We ran MS2 on GaInAl2O6 [#146] (remark: doubtful: it includes the strain energy of another functional's geometry) and found that its mixing energy relative to AlInO3 and AlGaO3 in the R3c structure is 12.22 meV per atom.